Computed values

According to HSE06, Nb on Hf's site next to Sc on Hf's site in monoclinic HfO2 (space group P21/c) (charge +1, spin 1/2, about C1 symmetry, nucleus: Hf with 7 O at 2.05 to 2.23 Å, 2.23 Å from the atom with the most spin) has a net unpaired spin inside the atomic Voronoi polyhedron of -0.012 electrons, a p-orbital spin population in the atom's PAW sphere of -0.001 electrons and a d contribution to the site's PAW-sphere spin magnetisation of -0.012 electrons.
According to r2SCAN ΔSCF on r2SCAN+rVV10 geometries, a C atom (in C8H24GeO2SbSi2; bonded to 3 H and O; one of 2 alike) of the adsorbed product of the step O-Ge(OMe)3* + Sb(SiMe3)3 → O-Ge(OMe)2(Sb(SiMe3)2)* + SiMe3(OMe) (earlier: Ge(OMe)4 binds at O-H and loses OMe as MeOH) on OH-terminated α-cristobalite SiO2(101) bearing 4.9 single Si–OH groups per square nanometer (adsorbate coverage of 0.61 per nm²) (remark: not checked against measurements; the product may have lower forms) has an initial-state part of the C 1s shift (relative to C bonded to 3 H and O in gaseous Ge(OMe)4) of 0.73 eV.
At the r2SCAN level, F diffusion along the Σ13 (31-40)[0001] symmetric tilt grain boundary in hcp Ru (remark: this method missed its lab check) shows a ΔE_seg (reference: most stable solute site in bulk Ru, negative = segregation favored) of -1.86 eV.
At the HISS level, a Si vacancy with 2 extra H atoms near the SiO2/strained-Si0.75Ge0.25(001) interface, strained to Si (at a depth of 3.5 Å in the Si0.75Ge0.25 from interface 1) (remark: one site in one model; the same calculation in HSE06 missed its lab check) shows a defect transition level (0/-1) above EV of Si0.75Ge0.25 of 0.86 eV.